First-principles data

r2SCAN, harmonic run on hexagonal NaMo3S3 [P63/m] finished: highest Γ-point phonon frequency without LO-TO splitting (r2SCAN) = 358 cm-1, max. phonon freq. (r2SCAN) = 364 cm-1